DFT results

PBE+D3(BJ) gives ZnSiCS in R3m (remark: doubtful: it includes the strain energy of another functional's geometry) a formation energy of -0.24 eV per atom.

PET-OMat-S (machine-learned potential) predicts that scandium yttrium nitride (ScYN2) in #123 has a formation energy of -1.80 eV per atom.

DFT (LDA) predicts that In4AlGaP3As3 in #8 (remark: doubtful: it includes the strain energy of another functional's geometry) has a formation energy of -0.26 eV per atom.

SCAN gives gold indium antimonide (AuInSb) in #38 (remark: doubtful: it includes the strain energy of another functional's geometry) a formation energy of -0.19 eV per atom.

DFT-PBE gives C14 Laves phase ZrRu2 (remark: doubtful: it includes the strain energy of another functional's geometry) a formation energy of -0.37 eV per atom.

PW91 predicts that PtSeTe in #156 (remark: doubtful: it includes the strain energy of another functional's geometry) has a formation energy of -0.23 eV per atom.

DFT-PBE gives the Pt-Zn-Al compound PtZnAl4 in #97 (remark: doubtful: it includes the strain energy of another functional's geometry) a formation energy of -0.35 eV per atom.

rVV10 gives ordered Hf0.5Zr0.5N in #123 (remark: doubtful: it includes the strain energy of another functional's geometry) a formation energy of -1.76 eV per atom.

PBE+D3(BJ) predicts that a two-dimensional (2D) nanosheet of molybdenum rhenium sulfide (MoReS4) in #51 (layer number N = 1) has a formation energy of -0.62 eV per atom.

PET-OMAD-S (machine-learned potential) gives CaPt5 in P6/mmm a formation energy of -0.49 eV per atom.

DFT (LDA) predicts that yttrium aluminum nitride (YAl4N5) in #12 (remark: doubtful: it includes the strain energy of another functional's geometry) has a formation energy of -1.56 eV per atom.

MACE-MPA-0 (machine-learned potential) predicts that GeLuScTiO6 in #146 has a formation energy of -3.03 eV per atom.

DFT (LDA) predicts that a two-dimensional (2D) nanosheet of titanium tin sulfide (TiSnS4) in #10 (layer number N = 1) has a formation energy of -0.93 eV per atom.

DFT-PBE predicts that TiTaCAl in #160 has a formation energy of -0.62 eV per atom.

PET-OMAD-S (machine-learned potential) gives a two-dimensional (2D) nanosheet of Si4Ge2As3P3 a formation energy of -0.05 eV per atom.

PET-OMAD-S (machine-learned potential) gives a two-dimensional (2D) nanosheet of zirconium telluride (ZrTe2) in #164 (layer number N = 1) (remark: doubtful: it includes the strain energy of another functional's geometry) a formation energy of -0.86 eV per atom.

revPBE+D3(BJ) predicts that BiSbSe2Te in #160 has a formation energy of -0.25 eV per atom.

SCAN gives Al2NP in #156 (remark: doubtful: it includes the strain energy of another functional's geometry) a formation energy of -0.85 eV per atom.

PET-OMat-S+D3(BJ) (machine-learned potential) predicts that ordered Hf0.75Zr0.25S2 in #10 has a formation energy of -1.70 eV per atom.

optB88-vdW gives a two-dimensional (2D) nanosheet of TiZrNTe2 in #160 (layer number N = 1) (remark: doubtful: it includes the strain energy of another functional's geometry) a formation energy of -1.09 eV per atom.

DFT-r2SCAN gives In6Te4SeS in #8 (remark: doubtful: it includes the strain energy of another functional's geometry) a formation energy of -0.47 eV per atom.

PET-OMat-S (machine-learned potential) predicts that Cu2Bi2Al2S3Cl8 in #176 (remark: doubtful: it includes the strain energy of another functional's geometry) has a formation energy of -1.11 eV per atom.

DFT (LDA) predicts that Ge2Si5C5 in #8 (remark: doubtful: it includes the strain energy of another functional's geometry) has a formation energy of 0.60 eV per atom.

DFT (LDA) gives TiNi2Al3 in P-3m1 (remark: doubtful: it includes the strain energy of another functional's geometry) a formation energy of -0.29 eV per atom.

DFT-PBE predicts that vanadium niobium carbide (VNbC2) in #12 has a formation energy of -0.50 eV per atom.

DFT-PBE gives PdNiGeSi in #11 a formation energy of -0.43 eV per atom.

DFT-PBE predicts that Hg3O2Cl2 in #14 (remark: doubtful) has a formation energy of -0.43 eV per atom.

rev-vdW-DF2 predicts that ordered PbSnSe1.5S0.5 in #139 (remark: doubtful: it includes the strain energy of another functional's geometry) has a formation energy of -0.54 eV per atom.

DFT-PBE predicts that AlGa2BN4 in #38 has a formation energy of -0.57 eV per atom.

DFT-r2SCAN predicts that MgAl2Se4 in Fd-3m (remark: doubtful: it includes the strain energy of another functional's geometry) has a formation energy of -1.12 eV per atom.

DFT-r2SCAN gives ordered Sn0.5Si0.5O2 in #109 a formation energy of -2.27 eV per atom.

PBEsol+D3 predicts that a two-dimensional (2D) nanosheet of thallium gallium sulfide (TlGaS2) in #156 (layer number N = 1) (remark: doubtful: it includes the strain energy of another functional's geometry) has a formation energy of -0.38 eV per atom.